Within r2SCAN meta-GGA, a C dangling bond (backed by three C, a C on a Si site of the top layer) with added S near the interface of SiO2 on the polar faces of 4H-SiC (model 4) (in the 4H-SiC, 1.1 Å away from interface 1 with SiO₂, Si face (0001)) (remark: one site in one model; shallow levels aren't counted; a lower structure may be missing; its depth differs with its charge) is found to have a stable charge state q at EF = EV (4H-SiC) of 0.00 e and a stable charge q for a Fermi energy at the 4H-SiC conduction-band edge of -1 e.